delta-WN, +2% biaxial strain in (10-10), no Poisson relaxation by SevenNet-0 (machine-learned potential) → lowest zone-centre optic mode frequency (negative when imaginary) 206.8 1/cm
Ta2PtS4Se2 in #12 by rVV10 → lowest zone-centre optic mode frequency (negative when imaginary) 53.93 1/cm
CaO4Br2 in #68 by HSE06+D3 → lowest zone-centre optic mode frequency (negative when imaginary) 74.57 1/cm
GaRhRuZr in #216, sheared by +2.25% between the [110] and [001] axes by r2SCAN → lowest zone-centre optic mode frequency (negative when imaginary) 170.6 1/cm
Rb4H4TeSSe2 in #8 by HSE12s → lowest zone-centre optic mode frequency (negative when imaginary) 29.06 1/cm
PbZnAsSb in #9, in the ZnSnAsSb lattice by PET-MAD-S 1.6 (machine-learned potential) → lowest zone-centre optic mode frequency (negative when imaginary) 42.65 1/cm
TlYSSe in #187, under uniaxial strain of -3.6% in the [0001] direction, other dimensions fixed by r2SCAN → lowest zone-centre optic mode frequency (negative when imaginary) 38.91 1/cm, average high-frequency dielectric constant 7.095, zero-frequency electronic refractive index (directional average) 2.664, refractive index difference ne − no 0.105
Mo2N in #166, under 2 GPa pressure by r2SCAN → lowest zone-centre optic mode frequency (negative when imaginary) 130.1 1/cm
BeMgPH in #156 by HSEsol → lowest zone-centre optic mode frequency (negative when imaginary) 172.9 1/cm
GaNiO3 in #194, +0.5% isotropic strain within the (11-20) plane by SevenNet-0 (machine-learned potential) → lowest zone-centre optic mode frequency (negative when imaginary) 61.11 1/cm
Zn4Mg3S5Se2 in #160 by PET-OMAD-S (machine-learned potential) → lowest zone-centre optic mode frequency (negative when imaginary) 27.18 1/cm, Tr(κL)/3 at room temperature 8.627 W/m-K, lattice contribution to the thermal conductivity normal to the c axis at room temperature 9.942 W/m-K, c-axis lattice thermal conductivity at room temperature 5.995 W/m-K, average lattice thermal conductivity of the isotopically pure crystal at room temperature 9.040 W/m-K
La4Ru4Si3Ge in I4mm, at 0.5 GPa by r2SCAN → lowest zone-centre optic mode frequency (negative when imaginary) 84.91 1/cm